First-principles data

Ir1 Ni6 O8 [Fm-3m] was studied in r2SCAN meta-GGA, where its total magnetic moment per atom equals 0.07 μB per atom.
Within r2SCAN meta-GGA, Fe2 Mn3 Si3 [P63/mcm] is found to have a total magnetic moment per atom of 1.61 μB per atom.
Within r2SCAN meta-GGA, Co2 Mo3 Si3 [Pm] (remark: the magnetic order is undecided) is found to have a total magnetic moment per atom of 0.00 μB per atom.
O3 Rb1 Sb1 [Pnn2] was studied in r2SCAN+rVV10, where its total magnetic moment per atom equals 0.00 μB per atom.
Within r2SCAN+U, Ca3 Ce1 Na1 O13 V3 [P21] is found to have a total magnetic moment per atom of 0.00 μB per atom.
Within r2SCAN meta-GGA, Cs2Hf2O5 [C2/m] is found to have a total magnetic moment per atom of 0.00 μB per atom.
Bi1 O3 Sr1 [P42/n] was studied in r2SCAN meta-GGA, where its total magnetic moment per atom equals 0.00 μB per atom.
V3Ge5As [C2] was studied in r2SCAN meta-GGA (remark: the magnetic order is undecided), where its total magnetic moment per atom equals 0.21 μB per atom.
As1 Cd1 In1 Te1 [Pmc21] was studied in r2SCAN+rVV10, where its total magnetic moment per atom equals 0.00 μB per atom.
O8 Pa3 Tl1 [P63/mmc] was studied in r2SCAN+rVV10, where its total magnetic moment per atom equals 0.00 μB per atom.
Within r2SCAN meta-GGA, Hf1 Li2 Mg1 O4 [I-4m2] is found to have a total magnetic moment per atom of 0.00 μB per atom.
Within MS2, Mg5 O28 Si8 Sr7 [Cm] is found to have a total magnetic moment per atom of 0.00 μB per atom.
Within r2SCAN meta-GGA, Cd2 S1 Se1 [I41/amd] is found to have a total magnetic moment per atom of 0.00 μB per atom.
Ge2 P1 Si9 Zr6 [P-1] was studied in r2SCAN meta-GGA, where its total magnetic moment per atom equals 0.00 μB per atom.
La3 O1 [I4/mmm] was studied in r2SCAN meta-GGA, where its total magnetic moment per atom equals 0.00 μB per atom.
zinc germanium nitride [Pmc21] was studied in r2SCAN meta-GGA, where its total magnetic moment per atom equals 0.00 μB per atom.